Simulation summary

Within r2SCAN, Sc₆Al₂O (space group #225) is found to have a bulk modulus K of 84 GPa. CoPTe (space group Pmn21) was studied in PBEsol, where its bulk modulus K equals 138 GPa. LaNiBi (space group #216) was studied in BLYP, where its bulk modulus K equals 60 GPa. Al₃GaS₄I₄ (space group #8) was studied in r2SCAN+D3(BJ), where its bulk modulus K equals 18 GPa. Within PET-OMat-S (machine-learned potential), SrMgAu₂Ga₂ (space group #164) is found to have a bulk modulus K of 56 GPa. TaRhCu4 (space group F-43m) was studied in r2SCAN, where its bulk modulus K equals 217 GPa. Within PET-OMat-S (machine-learned potential), FeZn2Al4Ga2 (space group Amm2) is found to have a bulk modulus K of 79 GPa. Pt₂NiCu₉ (space group #164) was studied in EAM (force field), where its bulk modulus K equals 156 GPa. Within PBEsol, K₂SiAs₂ (space group #72) is found to have a bulk modulus K of 23 GPa. Zr₂NbTi₃Ge₂Si (space group #38) was studied in PET-MAD-S 1.6 (machine-learned potential), where its bulk modulus K equals 126 GPa. Within PET-OMAD-S (machine-learned potential), WPt₈ (space group #139) is found to have a bulk modulus K of 271 GPa. CoPt2Cu4 (space group Immm) was studied in EAM (force field), where its bulk modulus K equals 169 GPa. NaAu₃TiTe₄ (space group #215) was studied in PET-OMAD-S (machine-learned potential), where its bulk modulus K equals 36 GPa. MoW₂Pt₆Cu₃ (space group #65) was studied in PBEsol, where its bulk modulus K equals 256 GPa. Within PBEsol, Mg₂Zn₄Se₄TeS (space group #8) is found to have a bulk modulus K of 58 GPa. BaMgGa3 (space group I-4m2) was studied in PET-OMAD-S (machine-learned potential), where its bulk modulus K equals 42 GPa. Ti₃NbCo₂ (space group #123) was studied in PBEsol, where its bulk modulus K equals 176 GPa. Within PBEsol, Ti2TaSi6 (space group C222) is found to have a bulk modulus K of 169 GPa. Within MACE-MPA-0 (machine-learned potential), Ca₄Zn₂Cd₂AsP₃ (space group #6) is found to have a bulk modulus K of 48 GPa. Within r2SCAN, Ag₂HgGeO₂Te₂ (space group #5) is found to have a bulk modulus K of 58 GPa. Ba₂TeH₂ (space group #139) was studied in HSE06, where its bulk modulus K equals 32 GPa. Sc7AlN8 (space group R-3m) was studied in SevenNet-0+D3(BJ) (machine-learned potential), where its bulk modulus K equals 214 GPa. Within PBEsol, In3Al2P4As (space group C2) is found to have a bulk modulus K of 72 GPa. Within PBEsol, NbFeIrAl (space group #216) is found to have a bulk modulus K of 234 GPa. Within PET-MAD-S 1.6 (machine-learned potential), ReMo₂WB₈ (space group #6) is found to have a bulk modulus K of 268 GPa. Ir₂Ni₅Ga (space group #69) was studied in SevenNet-l3i5 (machine-learned potential), where its bulk modulus K equals 226 GPa. CrPdPt₃ (space group #8) was studied in r2SCAN, where its bulk modulus K equals 216 GPa. VIn₃Ga (space group #166) was studied in MACE-MPA-0 (machine-learned potential), where its bulk modulus K equals 59 GPa. In₃Ga₃PSb₅ (space group #8) was studied in MACE-MPA-0 (machine-learned potential), where its bulk modulus K equals 47 GPa. Within PET-MAD-S 1.6 (machine-learned potential), MgSc₅Pt₄ (space group #123) is found to have a bulk modulus K of 91 GPa. Within PET-OMat-S+D3(BJ) (machine-learned potential), W₂MoS₄Te₂ (space group #8) is found to have a bulk modulus K of 54 GPa. ZrNb₄VIr₂ (space group #115) was studied in PET-MAD-S 1.6 (machine-learned potential), where its bulk modulus K equals 175 GPa.